Simulation summary

We ran DFT-HSE06 on Ba3CrU2S9 in P-3m1 and found that its calculated band gap is 1.01 eV.
When a random alloy of Ba1.5Sr1.5GeO in Pnma is calculated with DFT-HSE06, the calculated band gap is 0.60 eV.